Calculated properties

compound & space group & case & theory & remark & result \\
\hline
RhCp adsorbed on Si-terminated MnP-type RhSi(011) (axes b < a < c) & - & - & optB88-vdW//rev-vdW-DF2 & the same calculation in rev-vdW-DF2 missed its lab check & formation energy (against Rh(s), CH4(g) and H2(g)) 4.45 eV \\
the gas-phase dissociation GeCl2(py) → GeCl2 + pyridine & - & py: pyridine & B2GP-PLYP-D3(BJ)//ωB97X-D3(BJ) & not checked against measurements & bond dissociation energy at 0 K 1.06 eV \\
isolated Sb adatom on Cu(111) & - & unreacted with the surface & PBEsol & the same calculation in r2SCAN+rVV10 missed its lab check & binding energy against the free atom (positive if bound) 3.50 eV \\
Ge–Ge bond scission in the Ge model cluster GeF$_3$–GeH$_3$ by F⁻(aq) & - & with 3 extra explicit water molecules and 1 M etchant, via an associative route & ωB97M-V/SMD//B3LYP-D4 & this method missed its lab check; in ωB97M-V/SMD it lies below a neighboring minimum, so is no barrier from that side & Gibbs energy of the fourth transition state relative to the separated reactants (2 H transfers, 25 °C) 121.3 kJ/mol \\
hexafluoroacetylacetone (enol) adsorbed on bare NiSi(010), in the setting Pnma, whose b is the shortest axis & - & adsorbed without dissociation, 0.89/nm² & rev-vdW-DF2 & may include a relaxation of the slab itself; the thin slab distorts; the surface is metastable, as it has a lower form & shortest bond from adsorbate C to surface Ni 2.02 Å \\
amorphous Al$_2$O$_3$ surface with an OH density of 7.2 nm⁻² & - & full inhibitor layer of FC6H4NH2 (bound by FC6H4NH2 + OH* → C6H5NF* + H2O), inhibitor coverage 3.6 nm⁻² (molecules), 1.11 nm² cell & ωB97M-V//r2SCAN+rVV10 & r2SCAN+rVV10 missed its lab check on layers' densities and losses; one patch of a glass that a learned potential made; the full layer is unfavourable at 200 °C and 100 Pa; the slab has a lower form & mean reaction energy per molecule 0.03 eV; reaction energy of putting back the most weakly held molecule 0.15 eV \\
amorphous In-Ga oxide (In:Ga = 2:1) & - & O atom (neighbours Ga at 1.87 Å (which has 3 O), Ga at 2.08 Å (6 O), In at 2.19 Å (5 O), In at 2.39 Å (6 O); 2.68 Å from the defect) at an O vacancy (charge +1; the missing O was bonded to 2 In and 1 Ga; nearest metals Ga at 1.8 Å, In at 2.2 Å, In at 2.6 Å, In at 3.2 Å and In at 3.4 Å) & HSE06 on r2SCAN geometries & not checked against measurements; a learned potential made the glass; it may ionize in a larger cell; this form is never the stable one in HSE06 & isotropic ¹⁷O hyperfine coupling -68.3 MHz; principal ¹⁷O hyperfine value (smallest in size) -59.2 MHz; principal ¹⁷O hyperfine value (middle in size) -59.6 MHz; principal ¹⁷O hyperfine value (largest in size) -86.1 MHz \\
MoP (molybdenum phosphide) & P$\bar{6}$m2, #187 & isolated [0001] nanowire with a diameter of 0.59 nm, made, wire stoichiometry Mo$_3$P$_3$, 6 atoms in the 1D unit cell, temperature 300 K, axial current flow & r2SCAN & not checked against measurements & ballistic conductance (Fermi level shifted by -0.2 eV) 0.971 G₀; ballistic conductance (Fermi level shifted by -0.1 eV) 0.999 G₀; ballistic conductance (Fermi level shifted by +0.1 eV) 1.29 G₀; ballistic conductance (Fermi level shifted by +0.2 eV) 2.43 G₀ \\
YPt$_2$Si$_2$ & I4/mmm, #139 & r2SCAN-relaxed structure & r2SCAN with spin–orbit coupling + Boltzmann transport with a constant mean free path & the same calculation in r2SCAN missed its lab check & apparent carrier density from the size of the mean Hall coefficient at 295 K 4.64 ×10²² cm⁻³; Hall mobility at 295 K per nm of mean free path 1.11 cm²/(V s) \\
gas-phase dissociation GeMe3(SiCl3)⁺ → GeMe2(SiCl3) + CH3⁺ & - & - & ωB97M-V//ωB97X-D3(BJ) & not checked against measurements & dissociation energy at 0 K 4.28 eV \\
OH-terminated amorphous SiO$_2$ (4.1 OH nm⁻²) & - & etch step (*O)2Si(OH)2 + H2O(g) → (*O)Si(OH)3 + *OH (H2O breaking the Si-O back bond, with a neighbouring group of the surface as the proton's relay; once the site has reacted with 1 H2O), initial d(Si-O) = 1.62, 1.63, 1.63, 1.64 Å at the reacting Si, 1.64 Å bond broken, cell area 1.45 nm² & RPBE//r2SCAN+rVV10 & not checked against measurements; one patch of a glass that a learned potential made; one site of one small amorphous model; the surface is metastable, as it has a lower form & adsorption energy before reaction (negative if bound) -0.36 eV; reaction energy (from the separated reactants to the product) -0.20 eV; reaction energy (from the separated reactants to the product, at the best site found) -0.52 eV \\
aqueous half-reaction [VF4(H2O)2]⁻ + e⁻ ⇌ [VF4(H2O)2]²⁻ & - & - & PBE0-D3(BJ)/SMD//B3LYP-D4 with 12 explicit outer waters & the method's mean absolute error on like measurements is 0.19 V & standard reduction potential vs SHE -1.00 V \\
a-InGaZnO$_4$ obtained at a quenching rate of 270 K ps⁻¹ & - & O atom (bonded to 1 Ga and 2 Zn; 3.32 Å from the defect) at an O vacancy holding one H (charge +1; as H on metal; the missing O was bonded to 2 In and 2 Zn; nearest metals In at 1.9 Å, In at 2.4 Å, Zn at 2.8 Å, Zn at 2.8 Å and Zn at 3.0 Å) & r2SCAN & such values missed their lab check; a learned potential made the glass & quadrupole coupling C_Q of ¹⁷O 4.05 MHz; field-gradient asymmetry η 0.76 \\
2H-molybdenum(IV) sulfide & - & defect pair of a phosphorus atom occupying a sulfur lattice site and a sulfur monovacancy (PS–VS), 2H polytype, at the measured lattice, charge -1, atom: S with 3 Mo at 2.36 to 2.37 Å, 3.2 Å from the defect & PBEsol ΔSCF on r2SCAN geometries & such values missed their lab check, which had only other elements & core-level S 2p binding-energy shift (relative to the perfect crystal) -0.50 eV \\
HfCp2Cl2 adsorbed on β-Si3N4(0001) with 6.0 NH2 and 6.0 NH per nm² & - & coverage 0.67 per nm², intact & r2SCAN+rVV10 & - & net Bader charge on the adsorbate -0.02 e; vacuum level shift on adsorption 0.57 eV \\
BCl3 adsorbed on bare CoSi2(111), ending in a Si-Co-Si trilayer & - & coverage 0.91 per nm², intact & r2SCAN+rVV10 & at best metastable, as a reacted form is lower in r2SCAN+rVV10 & shortest bond from adsorbate Cl to surface Si 2.36 Å; shortest bond from adsorbate B to surface Co 2.01 Å; largest change in B-Cl bond length on adsorption 0.220 Å \\
6-cation-layer unsupported (112) slab of anatase TiO$_2$ (space group I41/amd) & - & surface loading of 1 HF for every 29 Å² of each face & r2SCAN on r2SCAN+rVV10 geometries & not checked against measurements; sensitive to the arrangement of H & magnitude of the difference between its faces' vacuum levels 0.01 eV \\
clean (010) facet of β-Ga$_2$O$_3$ & - & ligand transfer O* + SF4 → O-SF3* + F*, which hands F to a top Ga atom (originally bonded to 3 O), 1.37 nm² slab cell & HSE06-D3(BJ)//r2SCAN+rVV10 & not checked against measurements; the surface is metastable, as it has a lower form & reaction energy (from the separated reactants to the product) -2.18 eV \\
electron-impact cracking of SnH$_2$F$_2$ gas to SnHF$_2$⁺ + H + 2e⁻ & - & - & ωB97M-V//ωB97X-D3(BJ) & not checked against measurements & thermochemical threshold energy at 0 K 12.01 eV \\
gas-phase reaction SnBr2 → SnBr + Br & - & - & a collision-limit estimate on ωB97M-V//PBE0-D3(BJ) & not checked against measurements; spin-orbit coupling is treated only roughly & log10 of an upper bound on the high-pressure rate constant in s⁻¹ (200 °C) -18.6; log10 of an upper bound on the high-pressure rate constant in s⁻¹ (300 °C) -12.6; log10 of an upper bound on the high-pressure rate constant in s⁻¹ (400 °C) -8.4 \\
2H-molybdenum diselenide & - & carbon atom occupying a selenium lattice site (CSe) & DD-RSH-CAM & a further charge may be stable & highest stable charge 0.00 e; lowest stable charge -1 e \\
TaC (tantalum monocarbide) & Fm$\bar{3}$m, #225 & vacancy-mediated silicon diffusion, substitutional on the Ta site, paired with V_Ta & r2SCAN & this method missed its lab check; a saddle isn't fully relaxed & activation energy of diffusion at a fixed vacancy concentration 4.14 eV \\
a free-standing (100) film of 6 cation layers cut from antipolar orthorhombic (Pbca) HfO2 & - & indexed on a 10.0 × 5.2 × 5.0 Å cell, with 2 NH3 taken up on each face per 26 Å² cell & PBEsol on r2SCAN+rVV10 geometries & not checked against measurements; sensitive to the arrangement of H & magnitude of the difference between its faces' vacuum levels 0.00 eV \\
oxidative addition reaction Rh(CH$_2$CHCH$_2$)(CO) + HCl → RhH(CH$_2$CHCH$_2$)Cl(CO) in the gas phase & - & - & ωB97M-V//ωB97X-D3(BJ) & this method missed its lab check on transition metals' reaction enthalpies & reaction enthalpy at 298 K -102.0 kJ/mol; Gibbs energy of reaction at 100 °C and 1 bar -48.7 kJ/mol; Gibbs energy of reaction at 200 °C and 1 bar -34.3 kJ/mol; Gibbs energy of reaction at 300 °C and 1 bar -19.9 kJ/mol; Gibbs energy of reaction at 400 °C and 1 bar -5.6 kJ/mol \\